Simulation summary

Within MACE-MPA-0 (machine-learned potential), AlGa$_{3}$Nb$_{4}$ [Pmmm] is found to have a lowest optical phonon frequency at Γ (imaginary shown as negative) of 38.72 1/cm.
Within rigid-ion Morse (force field), Sn$_{2}$CaSrO$_{6}$ [P4/mmm] is found to have a lowest optical phonon frequency at Γ (imaginary shown as negative) of -36.22 1/cm.
Sn$_{2}$GeC [Pmm2] was studied in PBE, where its lowest optical phonon frequency at Γ (imaginary shown as negative) equals 74.39 1/cm.
Within PET-OMat-S (machine-learned potential), HgSnSeTe [Pm] is found to have a lowest optical phonon frequency at Γ (imaginary shown as negative) of -25.25 1/cm.